[r²SCAN] Ge8S5SeTe2 (space group P2/m): volume = 22.0 Å³/atom
[MACE-MPA-0 (machine-learned potential)] Ga4Al2N3AsP2 (space group R3), +2.4% biaxial strain in the (0001) plane: energy relative to the unstrained cell = 8.312 meV/atom, mean in-plane stress, positive in tension = 3.464 GPa
[HSE06+D3] NbSBr2 (space group C2): lattice constant a = 13.03 Å, lattice constant b = 4.913 Å, lattice constant c = 6.992 Å, density = 4.406 g/cm³, mean distance to the nearest neighbour = 2.381 Å, β of the conventional cell = 106.3 °
[v2-sregTM] HfVCr2N2 (space group Amm2): net moment = 0.34 μB/atom
[HSE03+SOC] SnMo2Se8 (space group P-3m1): density of states within about 0.4 eV of the Fermi level = 0.475 states/eV per atom
[LDA] InSe, 2D sheet: lowest optical phonon at the zone centre (negative if imaginary) = 37.46 cm⁻¹
[r²SCAN] MgIn2Te4 (space group Ama2): bulk modulus = 25 GPa
[PBEsol] wolframite-type GaTaO4, +3% biaxial strain in the (001) plane (remark: doubtful): hole mass (harmonic mean over directions) = 1.587 m_e
[PBEsol] CsAlTe2 (space group Immm): volume = 40.2 Å³/atom
[HSE06] SrCaMg2Ag4 (space group Pmm2), +1.2% biaxial strain in the (010) plane: calculated band gap = 0.00 eV
[TPSS] MgTi3N (space group Pm-3m): energy of formation = -0.74 eV/atom
[SevenNet-l3i5 (machine-learned potential)] TaVNi8 (space group Pmmm): shear modulus (Hill average) = 56.89 GPa, Young's modulus (Hill average) = 155.7 GPa, Poisson's ratio (Hill average) = 0.369, longitudinal speed of sound in a polycrystal = 5.251 km/s, transverse speed of sound in a polycrystal = 2.395 km/s, elastic Debye temperature = 353.6 K